At the transition-state theory on HSE06-D3(BJ)//r2SCAN+rVV10 level, the reaction [C2H3O2]* + Mo(MeCp)(CO)2(NO) → [C2H3O2]Mo(MeCp)(CO)(NO)* + CO (Mo(MeCp)(CO)2(NO) = dicarbonyl(methylcyclopentadienyl)(nitrosyl)molybdenum) at a full inhibitor layer of acetic acid (bound by AcOH + OH* → C2H3O2* + H2O; 3.4 per nm²), less one molecule per cell, on amorphous SiO<sub>2</sub> surface bearing 4.1 OH groups per nm² (1.45 nm² cell, gas at 10 Pa) (remark: not checked against measurements; from a constrained structure, not a true saddle; one patch of a glass that a learned potential made; the separated products may be too high; the slab has a lower form; with estimated vibrations) shows a log₁₀ of the net reaction rate per surface site (s⁻¹) at 150 °C, side reactions ignored of -12.3, a log₁₀ of the net reaction rate per surface site (s⁻¹) at 250 °C, side reactions ignored of -10.2 and a log₁₀ of the net reaction rate per surface site (s⁻¹) at 350 °C, side reactions ignored of -8.8.

According to transition-state theory on optB88-vdW//r2SCAN+rVV10, the reaction [C4H9S]* + SiH3(NiPr2) → NiPr2* + [C4H9S]SiH3 (SiH3(NiPr2) = (diisopropylamino)silane) at a full inhibitor layer of butanethiol (bound by BuSH → C4H9S* + ½ H2; 6.1 per nm²), less one molecule per cell, on bare W(110) (1.48 nm² cell, gas at 10 Pa) (remark: not checked against measurements; from a constrained structure, not a true saddle; the final products' energy is unknown; the reference layer relaxed to a lower form; with estimated vibrations) has a log₁₀ of the net reaction rate per surface site (s⁻¹) at 150 °C, side reactions ignored of -33.5, a log₁₀ of the net reaction rate per surface site (s⁻¹) at 250 °C, side reactions ignored of -27.5 and a log₁₀ of the net reaction rate per surface site (s⁻¹) at 350 °C, side reactions ignored of -23.3.

At the transition-state theory on optB88-vdW//r2SCAN+rVV10 level, the reaction GaCl3 → GaCl2* + Cl* at a full inhibitor layer of aniline (bound by aniline + OH* → C6H6N* + H2O; 4.2 per nm²), less one molecule per cell, on amorphous HfO<sub>2</sub> surface bearing 6.7 OH groups per nm² (1.19 nm² cell, gas at 10 Pa) (remark: not checked against measurements; in the adsorbed product the ligand only bridges to the surface; one patch of a glass that a learned potential made; the product can fall back, so it assumes a further step that takes 1 s; with estimated vibrations) shows a log₁₀ of the net reaction rate per surface site (s⁻¹) at 150 °C, side reactions ignored of -5.8, a log₁₀ of the net reaction rate per surface site (s⁻¹) at 250 °C, side reactions ignored of -6.7 and a log₁₀ of the net reaction rate per surface site (s⁻¹) at 350 °C, side reactions ignored of -7.8.

At the transition-state theory on rev-vdW-DF2//r2SCAN+rVV10 level, the reaction Ru(tmm)(CO)3 → Ru(tmm)(CO)2* + CO* (Ru(tmm)(CO)3 = tricarbonyl(trimethylenemethane)ruthenium) at a full inhibitor layer of butylsilane (bound by SiH3(nBu) → SiC4H11* + ½ H2; 5.6 per nm²), less one molecule per cell, on pristine TiN(100) (1.78 nm² cell, gas at 10 Pa) (remark: not checked against measurements; a by-product's leaving isn't counted; an unconfirmed saddle; the product can fall back, so it assumes a further step that takes 1 s; with estimated vibrations) shows a log₁₀ of the net reaction rate per surface site (s⁻¹) at 150 °C, side reactions ignored of -29.2, a log₁₀ of the net reaction rate per surface site (s⁻¹) at 250 °C, side reactions ignored of -26.2 and a log₁₀ of the net reaction rate per surface site (s⁻¹) at 350 °C, side reactions ignored of -24.2.

According to transition-state theory on r2SCAN+rVV10, the reaction Ru(acac)2(CO)2 → Ru(acac)2(CO)* + CO* (Ru(acac)2(CO)2 = bis(acetylacetonato)dicarbonylruthenium) at a full inhibitor layer of butanethiol (bound by BuSH → C4H9S* + ½ H2; 5.7 per nm²), less one molecule per cell, on bare Ru(0001) (1.57 nm² cell, gas at 10 Pa) (remark: not checked against measurements; a higher saddle may lie on the way; a product has no bond to the surface, and might desorb; from a constrained structure, not a true saddle; other bonds change too; the inhibitors move aside, over an unknown barrier; the product can fall back, so it assumes a further step that takes 1 s; with estimated vibrations) has a log₁₀ of the net reaction rate per surface site (s⁻¹) at 150 °C, side reactions ignored of -33.2, a log₁₀ of the net reaction rate per surface site (s⁻¹) at 250 °C, side reactions ignored of -29.9 and a log₁₀ of the net reaction rate per surface site (s⁻¹) at 350 °C, side reactions ignored of -27.6.

According to transition-state theory on optB88-vdW//r2SCAN+rVV10, the reaction Ru(chd)(CO)3 → Ru(chd)(CO)2* + CO* (Ru(chd)(CO)3 = tricarbonyl(1,3-cyclohexadiene)ruthenium) at a full inhibitor layer of butanethiol (bound by BuSH → C4H9S* + ½ H2; 6.1 per nm²) on clean (111) surface of copper (1.48 nm² cell, gas at 10 Pa) (remark: not checked against measurements; a surface atom is drawn up, over an unknown barrier; from a constrained structure, not a true saddle; the final products' energy is unknown; with estimated vibrations) has a log₁₀ of the net reaction rate per surface site (s⁻¹) at 150 °C, side reactions ignored of -46.7, a log₁₀ of the net reaction rate per surface site (s⁻¹) at 250 °C, side reactions ignored of -38.1 and a log₁₀ of the net reaction rate per surface site (s⁻¹) at 350 °C, side reactions ignored of -32.2.